* Mg6SnS8 in Fm-3m: DFT (LDA) calculated minimum direct band gap 1.301 eV
* Be3ZnSe4 in P-43m, +1% biaxial strain in the (110) plane: DFT-HSE06 calculated band gap Eg 3.53 eV